DFT results

compound & symmetry & case & method & remark & result \\
\hline
MoReS2Te2 & Imm2 & (110) surface, 15.0 Å film & PBEsol & - & mean nearest-neighbor separation 2.460 Å; extent of the slab's atomic coordinates along the surface normal 14.26 Å; separation of the closest pair of atoms 2.275 Å \\
WMo3 & No. 166 & (0001) surface, 4.6 Å film & PBE & - & E_surf 3.1 J/m^2 \\
Zn5S4Se & No. 82 & - & HSE06@PBE & - & theoretical largest gap near E_F 2.907 eV; theoretical gap between the highest occupied and lowest unoccupied levels 2.907 eV \\
SnZnTe2 & No. 160 & mercury substitutional on zinc, 1 in 7 & r2SCAN+D3(BJ) & - & substitution energy E_sub 0.7 eV \\
HfVGe & No. 139 & (001) surface, 14.4 Å film & PBE & - & theoretical energy band gap 0.0 eV \\
thortveitite (scandium disilicate) & No. 12 & (110) surface, 10.2 Å film & PBEsol & - & mean nearest-neighbor separation 1.712 Å; extent of the slab's atomic coordinates along the surface normal 9.259 Å; separation of the closest pair of atoms 1.618 Å \\
CaInAlO4 & No. 160 & - & MACE-MPA-0 (machine-learned potential) & - & volume 13 Å3/atom \\
In5AlP4As2 & No. 156 & neutral antisite phosphorus on the arsenic sublattice (next to 4 In), 36-atom cell, from the pure elements & PBEsol & doubtful & E_f -0.1 eV \\
HfSnS4 & No. 164 & neutral antisite tin on the hafnium sublattice, 24-atom cell & r2SCAN+D3(BJ) & - & average displacement of first-nearest-neighbor atoms away from the defect site 0.025 Å; largest displacement of a host atom 0.026 Å \\
H5P3O10 & No. 2 & - & PBE0@PBE & - & theoretical energy band gap 8.7 eV \\
CoNiSi2 & No. 26 & (010) surface, 17.5 Å film & r2SCAN & - & density of states N(E) averaged over approximately E_F ± 0.2 eV 0.393 states/eV per atom \\
SnSi4C3Ge2 & No. 156 & neutral antisite tin on the silicon sublattice (site 3 of 4), 30-atom cell & PBEsol & - & density of states N(E) averaged over approximately E_F ± 0.4 eV 0.174 states/eV per atom \\